First-principles data

## lone copper adatom at a close-packed step on Cu(100) whose edge has zinc in every second site
DFT-PBEsol results
remark: the added element's arrangement is assumed
energy at the step's foot relative to the terrace: -0.410 eV

## single Ir adatom at a B-type step on Ir(111) with Ti in every other edge site
r2SCAN+rVV10 results
remark: the adatom is metastable, as it's lower once it enters or rearranges the surface; the added element's arrangement is assumed
energy at the step's foot relative to the terrace: -1.140 eV